Computed values

Within DFT-PBEsol, TiRu2 in P-6m2 (on the lattice of MoRu2) is found to have an average nearest-neighbor distance of 2.634 Å and a Ti-site bond length averaged over the 12 nearest neighbours of 2.721 Å. Within DFT-r2SCAN, LaGa<sub>2</sub>AlSb<sub>4</sub> in C2/m (cell parameters taken from InGa<sub>2</sub>AlSb<sub>4</sub>) is found to have an average nearest-neighbor distance of 2.837 Å and a La-site bond length averaged over the 8 nearest neighbours of 3.187 Å.